Calculated properties

At the r²SCAN level, Nb2MoZn6 (P63/mmc) (no spin) shows a formation energy per atom of -0.2 eV per atom.

According to r2SCAN+rVV10, AgAsSe3 (P2_1/c) (no spin) has a formation energy per atom of 0.0 eV per atom.

At the r²SCAN level, Mo2GaB2 (Cmmm) (no spin) shows a formation energy per atom of -0.3 eV per atom.

At the rev-vdW-DF2 level, Bi4PoTe4Se (Pm) shows a formation energy per atom of -0.2 eV per atom.

At the r²SCAN level, Ba3NiPd5 (Cm) shows a formation energy per atom of -0.5 eV per atom.

According to r2SCAN+rVV10, IrI2Br2 (P-1) (no spin) has a formation energy per atom of -0.3 eV per atom.

According to HSE, LaCu3AlTc3O12 (R-3) has a formation energy per atom of -1.8 eV per atom.

At the r2SCAN+U+rVV10 level, CoInTeO5 (P3) shows a formation energy per atom of -1.4 eV per atom.